Simulation summary

1. YPd8Cu4 (space group C2/m), neutral Pd vacancy (14-fold site), 26-atom cell: HSE DOS near EF (about ±0.4 eV) 0.334 states/eV per atom